First-principles data

With RPBE//rev-vdW-DF2, we obtain for Ru(acac)2(CO)2* → Ru(acac)(CO)2* + acac* (acac = acetylacetonate) on Ru(0001) with a preadsorbed O layer of 5.0 per nm² (1.59 nm² cell, acac: acetylacetonate) (remark: a lower path may have been missed; DFT didn't follow the whole path; the reactant is unbound in this method, so this means little) an activation barrier from the adsorbed reactant of 0.52 eV.
Calculations on the surface reaction SiClI_ads → SiCl_ads + I_ads on NiSi(010) terminated by both Ni and Si atoms (axis convention b < a < c) with r2SCAN+rVV10//rev-vdW-DF2 (remark: the same calculation in rev-vdW-DF2 missed its lab check) yield an activation barrier from the adsorbed reactant of 0.31 eV.
With optB88-vdW//rev-vdW-DF2, we obtain for the elementary step COOH* + * → CO* + OH* on Al-terminated NiAl(100) (remark: the same calculation in rev-vdW-DF2 missed its lab check) an activation barrier from the adsorbed reactant of 0.60 eV.
Calculations on the reaction Al(CH3)2Cl* → Al(CH3)2* + Cl* on Al-terminated RuAl(100) precovered with 13.0 F per nm² (1.07 nm² cell) with rev-vdW-DF2 (remark: this method missed its lab check on clean surfaces' barriers; the surface itself rearranges; the layer rearranges into a higher form than its reference, and a lower one may exist; an adsorbed state may be short-lived) yield an activation barrier from the adsorbed reactant of 0.42 eV.
With RPBE//rev-vdW-DF2, we obtain for AlH3Cl* → AlH3* + Cl* on the Al-terminated Ni2Al3(10-11) surface an activation barrier from the adsorbed reactant of 0.44 eV.
Calculations on AlH(CH3)2(ad) → Al(CH3)2(ad) + H(ad) on Al/Sc-terminated Al3Sc(111) precovered with N(CH3)2 at 4.3 × 10¹⁴ cm⁻² (1.16 nm² cell) with RPBE//rev-vdW-DF2 yield an activation barrier from the adsorbed reactant of 0.41 eV and a reverse activation barrier from the separately adsorbed products of 0.34 eV.
With r2SCAN+rVV10//rev-vdW-DF2, we obtain for RhF6* → RhF5* + F* on Rh(111) precovered with 15.9 Zn/nm² (1.01 nm² cell) (remark: the same calculation in rev-vdW-DF2 missed its lab check on clean surfaces' barriers; it may split as it lands; the slab's lower magnetic state isn't used; further bonds break past the saddle) an activation barrier from the adsorbed reactant of 0.20 eV.
Calculations on IrF6* → IrF5* + F* on Ir(211) precovered with 7.3 O/nm² (1.09 nm² cell) with optB88-vdW//rev-vdW-DF2 (remark: the same calculation in rev-vdW-DF2 missed its lab check on clean surfaces' barriers; the layer rearranges into a higher form than its reference, and a lower one may exist) yield an activation barrier from the adsorbed reactant of 0.95 eV.
With rev-vdW-DF2, we obtain for the reaction CH3CCH* → CH2CCH* + H* on Mo/Si-terminated tetragonal MoSi2(110) (remark: this method missed its lab check) an activation barrier from the adsorbed reactant of 0.93 eV and an energy of the transition state relative to the gas-phase reactant of -2.03 eV.
With rev-vdW-DF2, we obtain for the reaction iPr-dad* → CH3CH(CH3)NCHCHNC(CH3)CH3* + H* on Ni(111) (iPr-dad: 1,4-diisopropyl-1,4-diazabutadiene) (remark: this method missed its lab check) an activation barrier from the adsorbed reactant of 0.73 eV and an energy of the transition state relative to the gas-phase reactant of -1.93 eV.
With r2SCAN+rVV10//rev-vdW-DF2, we obtain for scission of surface-bound C2H5 into surface-bound CH3 and CH2 on the Co/Si termination of CoSi2(110) (remark: the same calculation in rev-vdW-DF2 missed its lab check) an activation barrier from the adsorbed reactant of 1.42 eV.
With optB88-vdW//rev-vdW-DF2, we obtain for the elementary step HCOOH* → HCOO* + H* over Mo(321) in the presence of 1.2 adsorbed PhEt molecules per nm² (1.67 nm² cell, PhEt: ethylbenzene) (remark: the same calculation in rev-vdW-DF2 missed its lab check on clean surfaces' barriers) an activation barrier from the adsorbed reactant of 0.48 eV and a reverse activation barrier from the separately adsorbed products of 1.95 eV.